Computed values

(-111)-oriented monoclinic ZrO<sub>2</sub> after surface hydroxylation (4.5 × 10¹⁴ OH/cm² in bridging sites), surface Zr atom (bonded to 7 O; 1.2 Å below the surface's top heavy atom; one of 3 alike) / HSE06 ΔSCF on r2SCAN+rVV10 geometries (remark: its lab check passed, but had no case like this; its calibration, in a metal, may not carry over; less sure for a transition metal in a compound) / vacuum-referenced Zr 3d5/2 core-level binding energy calibrated against one experimental peak 186.60 eV
amorphous SiO<sub>2</sub> bearing 4.1 OH groups per square nanometer, Zr atom (in C7H11NZr; bonded to N and 5 C, and to 2 O of the surface) of the adsorbed product of the step O-H* + O-Zr(C5H5)(NMe2)2* → (O)2Zr(C5H5)(NMe2)* + HNMe2 (earlier: ZrCp(NMe2)3 binds at O-H and loses NMe2 as HNMe2), adsorbed at a surface density of 0.69 × 10¹⁴ per cm² / r2SCAN ΔSCF on r2SCAN+rVV10 geometries (remark: its lab check passed, but had no case like this; one small patch, and a learned potential made the glass; the surface is metastable, as it has a lower form; its calibration, in a metal, may not carry over; the product may have lower forms; less sure for a transition metal in a compound) / zirconium 3d5/2 ionisation energy referred to the adsorbate-free surface's vacuum level after calibration against a single measured line 187.53 eV